Formula & Case & Functional & Remark & Ta 4f7/2 core-level binding energy (CLBE, Fermi-level reference, aligned to one measured peak) [eV] & XPS chemical shift of Ta 4f7/2 from the substrate component [eV] & Initial-state component of the Ta 4f7/2 binding energy shift with respect to the substrate line [eV] & Core-hole screening contribution to the Ta 4f7/2 BE shift relative to the substrate signal [eV] \\
\hline
adsorbate-free Ta(110) & surface Ta atom (bonded to 10 Ta, and to Cl of the adsorbate; level with the adsorbate-free surface's top heavy atom; one of 4 alike) beside the adsorbed product of the step HfCl4 → HfCl3* + Cl*, coverage 0.81 × 10¹⁴ cm⁻² & r²SCAN ΔSCF on r²SCAN+rVV10 geometries & its lab check passed, but had no case like this; the product may have lower forms & 22.03 & 0.47 & 0.55 & -0.08 \\